First-principles data

| compound | method | remark | log10 of the desorption rate constant in s⁻¹ at 200 °C | log10 of the desorption rate constant in s⁻¹ at 300 °C | log10 of the desorption rate constant in s⁻¹ at 400 °C |
|---|---|---|---|---|---|
| Si-terminated IrSi(011) slab (axes b < a < c) carrying adsorbed CO | detailed balance with unit sticking on r2SCAN+rVV10//rev-vdW-DF2 | the same calculation in rev-vdW-DF2 missed its lab check on binding energies | -0.3 | 2.5 | 4.5 |
| cyclo[CH2CH2CH2CHCH] adsorbed on Al-terminated γ-TiAl(110) | detailed balance with unit sticking on rev-vdW-DF2 | this method missed its lab check on binding energies | 11.0 | 11.8 | 12.3 |
| adsorbed atomic Br on Si-terminated Mo5Si3(110) | detailed balance with unit sticking on r2SCAN+rVV10//rev-vdW-DF2 | the same calculation in rev-vdW-DF2 missed its lab check on binding energies | -23.2 | -16.7 | -12.1 |
| CH2CCHC(CH2)OH adsorbed on Mo(111) | detailed balance with unit sticking on rev-vdW-DF2 | this method missed its lab check on binding energies | -22.5 | -15.1 | -10.0 |
| NH3 adsorbed on Al-terminated RuAl(100) | detailed balance with unit sticking on RPBE//rev-vdW-DF2 | the same calculation in rev-vdW-DF2 missed its lab check on binding energies | 10.2 | 11.0 | 11.5 |
| CH3CH2CH3(ads) on CoAl(110) with Al/Co termination | detailed balance with unit sticking on rev-vdW-DF2 | this method missed its lab check on binding energies | 11.8 | 12.3 | 12.7 |
| CH3CH(CH3)NC(CH3)NC(CH3)CH3(ads) on CoSi(100) with Co/Si termination | detailed balance with unit sticking on rev-vdW-DF2 | this method missed its lab check on binding energies | -7.2 | -2.3 | 1.2 |
| SiClF3 adsorbed on Si-terminated NiSi2(111) | detailed balance with unit sticking on optB88-vdW//rev-vdW-DF2 | the same calculation in rev-vdW-DF2 missed its lab check on binding energies | 12.6 | 13.0 | 13.3 |
| NHNH(ads) on W(110) | detailed balance with unit sticking on r2SCAN+rVV10//rev-vdW-DF2 | the same calculation in rev-vdW-DF2 missed its lab check on binding energies | -27.0 | -19.3 | -13.9 |
| TaBr3 adsorbed on N-terminated ε-TaN(10-11) | detailed balance with unit sticking on optB88-vdW//rev-vdW-DF2 | the same calculation in rev-vdW-DF2 missed its lab check on binding energies | -43.9 | -32.9 | -25.3 |
| AlH2(CH3)(ads) on IrAl(110) with Al/Ir termination | detailed balance with unit sticking on r2SCAN+rVV10//rev-vdW-DF2 | the same calculation in rev-vdW-DF2 missed its lab check on binding energies; a bond is so stretched that an adsorbate may be little more than its pieces | -29.3 | -21.3 | -15.8 |
| Si-terminated PtSi(011) slab (axes b < a < c) carrying adsorbed C2H2 | detailed balance with unit sticking on RPBE//rev-vdW-DF2 | the same calculation in rev-vdW-DF2 missed its lab check on binding energies | -2.3 | 1.0 | 3.3 |
| Al(N(CH3)2)Br2 adspecies on the Al-terminated (110) surface of Al3Ti | detailed balance with unit sticking on r2SCAN+rVV10//rev-vdW-DF2 | the same calculation in rev-vdW-DF2 missed its lab check on binding energies | -9.5 | -4.7 | -1.3 |
| SiF2* on Si-terminated NbSi2(10-12) | detailed balance with unit sticking on rev-vdW-DF2 | this method missed its lab check on binding energies | -1.8 | 1.3 | 3.4 |
| Ta((CH3)3CN)(N(CH3)2)3 adsorbed on Si-terminated TaSi2(10-12) | detailed balance with unit sticking on rev-vdW-DF2 | this method missed its lab check on binding energies | -0.9 | 3.1 | 5.9 |
| WOI3 on Si-terminated tetragonal WSi2(112) | detailed balance with unit sticking on r2SCAN+rVV10//rev-vdW-DF2 | the same calculation in rev-vdW-DF2 missed its lab check on binding energies; the surface itself rearranges; some starts fell apart, so it may be short-lived | -23.2 | -15.8 | -10.6 |